Crystal, Space group, Method, Mean distance from Rh to its 3 nearest neighbours [Å], Mean distance from Co to its 3 nearest neighbours [Å]
Ca4Mg2CoRh3, C2, PBEsol, 2.602, 2.561
Ca4Mg2Co3Rh, C2, PBEsol, 2.570, 2.512